DFT results

solid Pb(C9H10NS2)2 (C9H10NS2 has SMILES CN(Cc1ccccc1)C(=S)[S-]) (crystal of discrete molecules packed in P2/c, 2 f.u. in the primitive cell) was studied in rev-vdW-DF2, where its average Pb-S bond distance equals 2.833 Å, its intermolecular d_min(H···H) equals 2.08 Å, its shortest intermolecular carbon–hydrogen contact distance equals 2.72 Å, its intermolecular d_min(C···C) equals 3.29 Å and its shortest intermolecular lead–sulfur contact distance equals 3.71 Å.